Crystal & System & Functional & Remark & ¹⁷O C_Q [MHz] \\
\hline
amorphous InGaZnO4 (cooled at 3 K/ps) & O atom (bonded to 1 In and 2 Zn; 1.83 Å from the defect) at an O vacancy (charge +2; the missing O was bonded to 2 In, 1 Ga and 1 Zn; nearest metals In at 2.4 Å, In at 2.5 Å, Zn at 2.5 Å, Ga at 2.9 Å and Ga at 3.4 Å) & HSE06 on r2SCAN geometries & such values missed their lab check; a learned potential made the glass & 5.83 \\